Computed values

pristine α-Al$_{2}$O$_{3}$(0001), N atom (bonded to 2 C and Si) of intact adsorbed SiH(NMe2)3, adsorbed at an areal density of 0.73/nm² | HSE06 ΔSCF on r2SCAN+rVV10 geometries (remark: not checked against measurements) | N 1s BE shift relative to N coordinated to 2 C and one Si in tris(dimethylamino)silane (TDMAS) vapor 1.04 eV
wurtzite AlN in P63mc, Re on Al's site, charge 0, atom: N with 3 Al at 1.87 to 1.88 Å and 1 Re at 2.01 Å, 2.0 Å from the defect | r2SCAN ΔSCF (remark: such values missed their lab check) | ΔE$_{B}$(N 1s) relative to the perfect crystal 0.07 eV | initial-state component of the nitrogen 1s XPS chemical shift, referenced to the defect-free host 0.40 eV | final-state contribution to the N 1s core-level shift relative to the perfect crystal -0.33 eV
Si$_{3}$N$_{4}$(0001) (β phase, NH$_{2}$: 6.0 nm⁻², NH: 6.0 nm⁻²), N atom (in F5H5HfN3W; bonded to 3 H and Hf; donating an H bond to F, donating an H bond to N) of the adsorbed product of the step Hf-N-H* + WF6 → Hf-N-WF5* + HF (earlier: HfCl4 binds at N-H and loses Cl as HCl, then NH3 replaces the grafted group's Cl with NH2, releasing HCl (three times)), adsorbed at an areal density of 0.67/nm² | PBEsol ΔSCF on r2SCAN+rVV10 geometries (remark: not checked against measurements; the product may have lower forms) | N 1s chemical shift referenced to the nitrogen atom bonded to 3 H in the free NH$_{3}$ molecule -1.69 eV
a-HfO$_{2}$/a-SiO$_{2}$ between TiN(001) electrodes with 1.7 extra O atoms per nm², N atom (bonded to 5 Ti at 2.07 to 2.19 Å and 1 La at 2.85 Å; bonded to the added La; in the electrode's outer plane against the amorphous HfO2) at La on Hf's site (2.9 Å into the amorphous HfO2 from the electrode's outer plane) in a stack | PBEsol ΔSCF on r2SCAN geometries (remark: atoms' shifts narrowly missed their lab check; one small model of the interface; includes a wider rearrangement of the stack) | N 1s chemical shift relative to the same atom in the absence of the defect -0.06 eV | N 1s initial-state shift referenced to the same atom without the defect -0.01 eV | final-state component of the N 1s CLS vs. the same atom in the defect-free cell -0.05 eV
α-cristobalite SiO$_{2}$(101) surface with 4.9 Si-CH$_{3}$ groups per nm², N atom (in C2H6N; bonded to 2 C, and to Si of the surface) of reacted Sn(NMe2)4 (split into C7H21N3Sn (with CH3 from the slab, with no bond to the surface) and C2H6N (on Si)), adsorbed at an areal density of 0.61/nm² | r2SCAN ΔSCF on r2SCAN+rVV10 geometries (remark: not checked against measurements; other products may be lower) | N 1s core-level shift (CLS) referenced to N with 2 C and one Sn as bonded neighbors in the isolated Sn(NMe2)4 molecule -0.24 eV | N 1s XPS binding energy shift due to initial-state effects, relative to N attached to 2 C and Sn in tetrakis(dimethylamino)tin (TDMASn) vapor -0.06 eV | final-state (screening) part of the N 1s shift (relative to N bonded to 2 C and Sn in gaseous Sn(NMe2)4) -0.18 eV
uncovered (0001) face of ruthenium, N atom (in CH3N; bonded to C, and to 3 Ru of the surface) of the adsorbed product of the step NMe2* → NMe* + CH3* (earlier: NMe2 is adsorbed alone), adsorbed at an areal density of 0.99/nm² | PBEsol ΔSCF on r2SCAN+rVV10 geometries (remark: not checked against measurements; the product may have lower forms) | core-level N 1s binding-energy shift (relative to N bonded to H and 2 C in gaseous HNMe2, after adding the adsorbate-free surface's work function) -1.71 eV
clean m-ZrO$_{2}$(-111), N atom (bonded to 2 C and Hf; one of 2 alike) of intact adsorbed Hf(NMe2)4, adsorbed at an areal density of 0.75/nm² | r2SCAN ΔSCF on r2SCAN+rVV10 geometries (remark: not checked against measurements) | ΔE$_{B}$(N 1s) vs. N bonded to 2 C and 1 Hf in Hf(NMe2)4(g) -0.71 eV | initial-state N 1s binding energy shift (vs. N bound to 2 C and Hf in gaseous TDMAH) 0.25 eV | final-state contribution to the N 1s binding energy shift relative to N bonded to 2 C and Hf in gas-phase Hf(NMe2)4 -0.96 eV
Mo(110)-(2×1)-O (θ = 1/2, 3-fold hollow sites), N atom (in C9H17HfN2; bonded to 2 C and Hf, and to Mo of the surface) of reacted HfCp(NMe2)3 (split into C9H17HfN2 (on Mo and O) and C2H6N (on Mo)), adsorbed at an areal density of 0.89/nm² | r2SCAN ΔSCF on r2SCAN+rVV10 geometries (remark: not checked against measurements; other products may be lower) | E$_{B}$(N 1s) + Φ(adsorbate-free surface) − E$_{B}$(N 1s, N bonded to 2 C and Hf in gas-phase HfCp(NMe2)3) 0.32 eV | initial-state part of the N 1s shift (relative to N bonded to 2 C and Hf in gaseous HfCp(NMe2)3, after adding the adsorbate-free surface's work function) 2.45 eV | final-state (screening) part of the N 1s shift (relative to N bonded to 2 C and Hf in gaseous HfCp(NMe2)3, after adding the adsorbate-free surface's work function) -2.13 eV